Calculated properties

Crystal, Symmetry, System, Functional, Remark, Result
B₃Fe₂Ni, "Cmcm, no. 63", "Mn dopant on a Fe site (Mn_Fe) (site 1 of 2), 12.5% Mn doping", DFT (PBEsol), -, DOS near EF (about ±0.4 eV) 0.601 states/eV per atom; spin polarization near the Fermi level -27.71 %; cell spin magnetic moment 8.556 μB; largest local spin magnetic moment μ_spin 1.312 μB
AuTl2, I4/mcm, "Pb substituting for Tl, 6.25% Pb", DFT (PBEsol), -, DOS near EF (about ±0.4 eV) 0.447 states/eV per atom
SrAu2, P6/mmm, "neutral Sr vacancy, 36-atom cell", DFT (PBE), -, DOS near EF (about ±0.4 eV) 0.298 states/eV per atom
GeSiTi₂, "C2/m, no. 12", "As dopant on a Si site (As_Si), 20% As doping", DFT (PBEsol), -, DOS near EF (about ±0.4 eV) 0.620 states/eV per atom
ε-Fe2N-type CW₂, -, "P dopant on a C site (P_C) (site 2 of 2), 1 out of 9", DFT (PBE), -, DOS near EF (about ±0.4 eV) 0.590 states/eV per atom
MoP₄Ta₂W, "Cm, no. 8", "neutral vacant P site (Va_P) (next to 1 Mo, 2 Ta and 3 W), supercell of 24 atoms", DFT (PBEsol), -, DOS near EF (about ±0.4 eV) 0.484 states/eV per atom
CGe₃Si₄, "P-43m, no. 215", "Al dopant on a Si site (Al_Si), 6.25% Al doping", GFN1-xTB (tight binding), -, DOS near EF (about ±0.4 eV) 0.266 states/eV per atom
C11b Si₂W, -, "neutral O interstitial (Oᵢ), supercell of 27 atoms", DFT (PBEsol), -, DOS near EF (about ±0.4 eV) 0.196 states/eV per atom
Hf3TiC4, P-1, -, r2SCAN meta-GGA, -, DOS near EF (about ±0.4 eV) 0.130 states/eV per atom
Mo₅W, "P2/m, no. 10", "Ta dopant on a W site (Ta_W), 25% Ta doping", DFT (PBE), -, DOS near EF (about ±0.4 eV) 0.559 states/eV per atom
Pt4SiGe3, Pm, -, r2SCAN+SOC, -, DOS near EF (about ±0.4 eV) 0.248 states/eV per atom
NiSn4, Ccce, -, r2SCAN meta-GGA, doubtful: this method may have relaxed the cell to another structure than the given one, DOS near EF (about ±0.4 eV) 0.414 states/eV per atom
NbS₄Sb, "P-6m2, no. 187", "Br dopant on a S site (Br_S) (next to 3 Sb), 1 out of 16", PBE+D3(BJ), doubtful, DOS near EF (about ±0.4 eV) 0.538 states/eV per atom
LaHg2, P6/mmm, "neutral B interstitial, 36-atom cell", r2SCAN meta-GGA, -, DOS near EF (about ±0.4 eV) 0.627 states/eV per atom
NbSe₄V, "P-6m2, no. 187", -, PBE+D3(BJ), -, DOS near EF (about ±0.4 eV) 0.596 states/eV per atom; spin polarization near the Fermi level -14.18 %; largest local spin magnetic moment μ_spin 0.825 μB
N₄Ta₃W, "P-6m2, no. 187", "Mo dopant on a W site (Mo_W), 1 out of 4", DFT (PBE), -, DOS near EF (about ±0.4 eV) 0.248 states/eV per atom
CGeSi₂, "P3m1, no. 156", "neutral vacant Ge site (Va_Ge), supercell of 36 atoms", DFT-LDA, -, DOS near EF (about ±0.4 eV) 0.178 states/eV per atom
AlCV₂ MAX phase, -, "Zn dopant on an Al site (Zn_Al), 25% Zn doping", DFT (PBE), -, DOS near EF (about ±0.4 eV) 0.583 states/eV per atom
A15 Nb3Ga, Pm-3n, -, DFT (PBE), -, DOS near EF (about ±0.4 eV) 1.308 states/eV per atom
AsNb₃P₃Ta, "Pmm2, no. 25", "neutral Ta-on-Nb antisite defect (Ta_Nb) (next to 2 As and 4 P), supercell of 32 atoms", r2SCAN meta-GGA, -, DOS near EF (about ±0.4 eV) 0.209 states/eV per atom
GeMoSi, "I4mm, no. 107", "neutral Ge-on-Si antisite defect (Ge_Si), supercell of 27 atoms", DFT (PBEsol), -, DOS near EF (about ±0.4 eV) 0.184 states/eV per atom
Al₄CuTi, "I-4m2, no. 119", "neutral N interstitial (Nᵢ), supercell of 24 atoms", r2SCAN meta-GGA, -, DOS near EF (about ±0.4 eV) 0.417 states/eV per atom
CaSr, "Pmma, no. 51", -, r2SCAN meta-GGA, -, DOS near EF (about ±0.4 eV) 1.262 states/eV per atom; mixing energy relative to Sr and Ca in the P63/mmc structure 13.49 meV per atom
FePd4, R-3m, -, AM05, -, DOS near EF (about ±0.4 eV) 1.183 states/eV per atom; spin polarization near the Fermi level -23.24 %; largest local spin magnetic moment μ_spin 3.041 μB
CHf₂N, "P2/m, no. 10", "neutral vacant Hf site (Va_Hf) (site 1 of 4), supercell of 24 atoms", r2SCAN meta-GGA, -, DOS near EF (about ±0.4 eV) 0.127 states/eV per atom
NTiW, "Cm, no. 8", "Zr dopant on a Ti site (Zr_Ti) (site 1 of 2), 16.7% Zr doping", revTPSS, -, DOS near EF (about ±0.4 eV) 0.399 states/eV per atom
Co₆TaW, "P4/mmm, no. 123", -, PW91, -, DOS near EF (about ±0.4 eV) 0.869 states/eV per atom
C₆Ge₂Si₇Sn, "Pm, no. 6", -, DFT (PBEsol), -, DOS near EF (about ±0.4 eV) 0.125 states/eV per atom
Ti4Cu2O, F-43m, "Zn substituting for Cu (6-fold site), 1 in 8", PW91, -, DOS near EF (about ±0.4 eV) 1.010 states/eV per atom
SeTeZr, "P3m1, no. 156", -, PBE+D3(BJ), -, DOS near EF (about ±0.4 eV) 0.270 states/eV per atom
WMoSi4, Cmmm, -, DFT (PBEsol), -, DOS near EF (about ±0.4 eV) 0.125 states/eV per atom
Ag3Sb, Pmmn, "Si substituting for Sb, under +2% of biaxial strain in the (010) plane, 25% Si", DFT (PBEsol), -, DOS near EF (about ±0.4 eV) 0.264 states/eV per atom